First-principles data

1. Nb2MnB2 (space group P4/mbm): LDA net magnetization 0.1 μB/atom
2. tantalum vanadium oxide (TaV$_{3}$O$_{8}$) (space group #65), ε$_{biax}$ = +0.8% in the (100) plane: PBEsol net magnetization 0.3 μB/atom
3. CsCl-type ZnEr: PBE (remark: not the ground state) net magnetization 1.2 μB/atom
4. intermetallic FePtNi$_{6}$ (space group #25), -1.5% equibiaxial strain in (001), other strain components zero: PBE net magnetization 0.9 μB/atom